Computed values

formula & symmetry & system & theory & vacuum work function [eV] \\
\hline
CoCu2Al4 & C2/m, monoclinic & (100) surface plane, 12.5 Å film & DFT-PBEsol & 4.2 \\